According to r²SCAN-L, monoclinic AlNbO4 [C2/m] (element: O) has a site-averaged isotropic magnetic shielding of ¹⁷O of -65 ppm and an intersite ¹⁷O chemical shielding spread of 360 ppm.